Calculations on orthorhombic La$_2$NiGaSi$_2$(010) (Imm2, #44) (8.4 Å slab) with PET-OMat-S (machine-learned potential) yield a surface energy σ of 1.13 J m-2.